{"formula": "LiMg2Al2NbSi2O12", "sg": "P21", "xc": "DFT-r2SCAN", "bulk modulus [GPa]": 62}
{"formula": "monoclinic HgMnTe3O12", "sg": "P2, monoclinic", "xc": "r2SCAN+U", "bulk modulus [GPa]": 76}
{"formula": "CaIrSi", "sg": "Pnma", "xc": "DFT-PBEsol", "bulk modulus [GPa]": 126}
{"formula": "tetragonal LiSbN2", "sg": "I41/amd, tetragonal", "xc": "r2SCAN+rVV10", "bulk modulus [GPa]": 143}
{"formula": "monoclinic Sn2Te5", "sg": "C2/m, monoclinic", "xc": "r2SCAN+rVV10", "bulk modulus [GPa]": 20}
{"formula": "tetragonal NbCoAl", "sg": "P4122, tetragonal", "xc": "DFT-r2SCAN", "bulk modulus [GPa]": 174}
{"formula": "tetragonal TiPt8", "sg": "I4/mmm, tetragonal", "xc": "DFT-r2SCAN", "bulk modulus [GPa]": 266}
{"formula": "Zn2Al", "sg": "P-3m1", "xc": "DFT-PBEsol", "bulk modulus [GPa]": 86}
{"formula": "hexagonal ErNi4Ir", "sg": "P6/mmm, hexagonal", "xc": "DFT-r2SCAN", "bulk modulus [GPa]": 182}
{"formula": "monoclinic Cu6Al19S32", "sg": "Cm, monoclinic", "xc": "DFT-r2SCAN", "bulk modulus [GPa]": 55}
{"formula": "tetragonal TiRh3Al2", "sg": "P4/nmm, tetragonal", "xc": "DFT-r2SCAN", "bulk modulus [GPa]": 214}
{"formula": "orthorhombic Hf2Be2PbTe2", "sg": "Cmmm, orthorhombic", "xc": "r2SCAN+rVV10", "bulk modulus [GPa]": 67}
{"formula": "TaCoGe", "sg": "Pnma", "xc": "DFT-r2SCAN", "bulk modulus [GPa]": 233}
{"formula": "tetragonal ZnAl4As4Te", "sg": "I-4, tetragonal", "xc": "DFT-r2SCAN", "bulk modulus [GPa]": 68}
{"formula": "rhombohedral Zr3Hg2C2", "sg": "R-3m, rhombohedral", "xc": "DFT-r2SCAN", "bulk modulus [GPa]": 127}
{"formula": "orthorhombic SrSc2Sn2Se", "sg": "Pmmn, orthorhombic", "xc": "r2SCAN+rVV10", "bulk modulus [GPa]": 65}
{"formula": "monoclinic LiCa2Mg2AlN4", "sg": "C2/m, monoclinic", "xc": "DFT-r2SCAN", "bulk modulus [GPa]": 115}
{"formula": "LaSc18Hf5N24", "sg": "I4/mmm", "xc": "DFT-r2SCAN", "bulk modulus [GPa]": 221}
{"formula": "orthorhombic La2YTaO5Se2", "sg": "Cmcm, orthorhombic", "xc": "DFT-r2SCAN", "bulk modulus [GPa]": 106}
{"formula": "cubic Li2MgTi3O8", "sg": "P213, cubic", "xc": "DFT-r2SCAN", "bulk modulus [GPa]": 125}
{"formula": "Cu13Ta3Nb9O36", "sg": "P1", "xc": "DFT-r2SCAN", "bulk modulus [GPa]": 68}
{"formula": "tetragonal Sr23Si8XeO40", "sg": "P4, tetragonal", "xc": "DFT-r2SCAN", "bulk modulus [GPa]": 80}
{"formula": "tetragonal V2Mn3Co", "sg": "P4/mmm, tetragonal", "xc": "DFT-r2SCAN", "bulk modulus [GPa]": 125}
{"formula": "MgIrAl2", "sg": "Fm-3m", "xc": "r2SCAN+rVV10", "bulk modulus [GPa]": 154}